{"compound": "amorphous InGaZnO4 (cooled at 3 K/ps)", "system": "O atom (bonded to 1 In, 1 Ga and 2 Zn; 3.15 Å from the defect) at an O vacancy holding one H (charge -1; as H on metal; the missing O was bonded to 1 In, 1 Ga and 2 Zn; nearest metals Zn at 1.6 Å, Zn at 1.9 Å, Ga at 2.2 Å, In at 2.6 Å and Ga at 3.0 Å)", "method": "LAK on r2SCAN geometries", "remark": "such values missed their lab check; a learned potential made the glass; metals trap two of the electrons, and in HSE06 such forms are almost never as stable as charge +1", "quadrupole coupling C_Q of ¹⁷O [MHz]": -1.59}
{"compound": "amorphous indium gallium zinc oxide with an atomic ratio of In:Ga:Zn = 1:3:2", "system": "O atom (bonded to 1 In, 1 Ga and 1 Zn at 1.82 to 2.09 Å), quenched sample no. 2, free of defects", "method": "LAK on r2SCAN geometries", "remark": "such values missed their lab check; a learned potential made the glass", "quadrupole coupling C_Q of ¹⁷O [MHz]": 4.94}
{"compound": "amorphous indium gallium zinc oxide with an atomic ratio of In:Ga:Zn = 4:2:3", "system": "O atom (bonded to 3 In; to 3 In and 1 Zn without the defect; 2.67 Å from the defect) at an O vacancy holding one H (charge -1; as H on metal; the missing O was bonded to 1 In, 1 Ga and 2 Zn; nearest metals Ga at 1.7 Å, Zn at 2.1 Å, In at 2.5 Å, Zn at 2.9 Å and Zn at 3.5 Å)", "method": "r²SCAN", "remark": "such values missed their lab check; a learned potential made the glass; it may ionize in a larger cell; metals trap two of the electrons, and in HSE06 such forms are almost never as stable as charge +1", "quadrupole coupling C_Q of ¹⁷O [MHz]": 4.71, "field-gradient asymmetry η": 0.58}
{"compound": "In₂O₃ (amorphous)", "system": "O atom (bonded to 3 In; 3.14 Å from the defect) at interstitial H (charge -1; as a hydroxyl; nearest metals In at 2.7 Å, In at 2.9 Å, In at 2.9 Å, In at 3.0 Å and In at 3.2 Å)", "method": "LAK on r2SCAN geometries", "remark": "such values missed their lab check; a learned potential made the glass; the structure isn't a minimum in HSE06; it may ionize in a larger cell; metals trap two of the electrons, and in HSE06 such forms are almost never as stable as charge +1; includes a lasting rearrangement of the glass", "quadrupole coupling C_Q of ¹⁷O [MHz]": 3.68}
{"compound": "amorphous indium gallium zinc oxide with an atomic ratio of In:Ga:Zn = 1:1:4", "system": "O atom (bonded to 4 Zn; to 1 In and 3 Zn without the defect; 1.50 Å from the defect) at interstitial H (charge -1; as a hydroxyl; nearest metals Zn at 2.2 Å, Zn at 2.3 Å, In at 2.5 Å, Zn at 2.7 Å and Zn at 2.9 Å)", "method": "LAK on r2SCAN geometries", "remark": "such values missed their lab check; a learned potential made the glass; metals trap two of the electrons, and in HSE06 such forms are almost never as stable as charge +1; includes a lasting rearrangement of the glass", "quadrupole coupling C_Q of ¹⁷O [MHz]": -1.90}
{"compound": "amorphous indium gallium zinc oxide with an atomic ratio of In:Ga:Zn = 1:1:2", "system": "O atom (bonded to 2 In and 1 Zn at 1.91 to 2.07 Å), quenched sample no. 6, free of defects", "method": "r2SCAN with semicore states", "remark": "such values missed their lab check; a learned potential made the glass", "quadrupole coupling C_Q of ¹⁷O [MHz]": 3.24}
{"compound": "amorphous indium gallium zinc oxide with an atomic ratio of In:Ga:Zn = 2:2:1", "system": "O atom (bonded to 2 In and 1 Ga; 3.60 Å from the defect) at interstitial H (charge +1; as a hydroxyl; nearest metals Zn at 2.3 Å, Zn at 2.5 Å, In at 2.7 Å, Ga at 2.9 Å and Ga at 3.0 Å)", "method": "HSE06 on r2SCAN geometries", "remark": "such values missed their lab check; a learned potential made the glass; includes a lasting rearrangement of the glass", "quadrupole coupling C_Q of ¹⁷O [MHz]": 3.69}
{"compound": "amorphous Ga-Zn mixed oxide with a molar Ga-to-Zn ratio of 1:2", "system": "O atom (bonded to 3 Zn; 2.81 Å from the defect) at an O vacancy holding one H (charge -1; as H on metal; the missing O was bonded to 1 Ga and 3 Zn; nearest metals Zn at 1.5 Å, Zn at 1.6 Å, Zn at 1.8 Å, Zn at 2.0 Å and Zn at 3.3 Å)", "method": "LAK on r2SCAN geometries", "remark": "such values missed their lab check; a learned potential made the glass; metals trap two of the electrons, and in HSE06 such forms are almost never as stable as charge +1", "quadrupole coupling C_Q of ¹⁷O [MHz]": 3.98}